Computed values

formula  symmetry  functional  result
Sr₂AuGa₃  #25  r2SCAN  elastic tensor component C11 51.9 GPa; elastic tensor component C12 34.1 GPa; elastic tensor component C13 33.8 GPa; elastic tensor component C22 107 GPa; elastic tensor component C23 32.3 GPa; elastic tensor component C33 113 GPa
C₂H₅KN₃O₄PS  #2  r²SCAN+rVV10  elastic tensor component C11 31.0 GPa; elastic tensor component C12 18.4 GPa; elastic tensor component C13 13.7 GPa; elastic tensor component C22 33.7 GPa; elastic tensor component C23 14.6 GPa; elastic tensor component C33 31.3 GPa
Cu₂MgGeTe₄  #121  r²SCAN+rVV10  elastic tensor component C11 71.1 GPa; elastic tensor component C12 44.8 GPa; elastic tensor component C13 43.3 GPa; elastic tensor component C33 68.7 GPa; elastic tensor component C44 28.8 GPa; elastic tensor component C66 30.7 GPa
Ta₁₀W  #12  r2SCAN  elastic tensor component C46 7.2 GPa
Sr₅AgZn₄  #123  r2SCAN  elastic tensor component C11 49.9 GPa; elastic tensor component C12 17.5 GPa; elastic tensor component C13 18.7 GPa; elastic tensor component C33 48.9 GPa; elastic tensor component C44 18.5 GPa; elastic tensor component C66 20.6 GPa
BaIn₂  #74  r2SCAN  elastic tensor component C44 29.8 GPa; elastic tensor component C55 31.5 GPa; elastic tensor component C66 25.6 GPa
Fe2AsP3  Pm  r2SCAN  elastic tensor component C11 413 GPa; elastic tensor component C12 115 GPa; elastic tensor component C13 78.8 GPa; elastic tensor component C22 307 GPa; elastic tensor component C23 31.6 GPa; elastic tensor component C33 448 GPa
Ag₈AuZn₂  #12  r2SCAN  elastic tensor component C44 43.5 GPa; elastic tensor component C55 18.4 GPa; elastic tensor component C66 44.5 GPa; elastic tensor component C15 -10.3 GPa; elastic tensor component C25 0.2 GPa; elastic tensor component C35 10.4 GPa